First-principles data

[r2SCAN on HSE06 geometries] monoclinic hafnium dioxide, complex formed by a substitutional fluorine impurity at the oxygen site and a substitutional niobium impurity at the hafnium site, charge +1, spin 1/2, on the O site with 3 Hf at a mean 2.08 Å, about C1 symmetry, nucleus: Nb with 6 O at 1.99 to 2.21 Å and 1 F at 2.22 Å, part of the defect and with the most spin (remark: not checked against measurements): ⁹³Nb NQCC = 92.0 MHz
[DD-PBE0 on HSE06 geometries] monoclinic ZrO2 in P21/c, Hf on Zr's site next to Nb on Zr's site, charge -1, spin 1, about C1 symmetry, nucleus: Nb with 7 O at 2.11 to 2.28 Å, part of the defect and with the most spin (remark: not checked against measurements; the sign means little, as η is near 1): ⁹³Nb NQCC = 41.9 MHz